Task: estimate the r2SCAN result for CrFeB in Pnma.
Answer: mean atomic volume 9.3 Å3/atom

Q: What does r2SCAN+rVV10 give for TlScSn$_{2}$Cl$_{8}$ in P$\bar{1}$?
A: The mean atomic volume is 27.0 Å3/atom.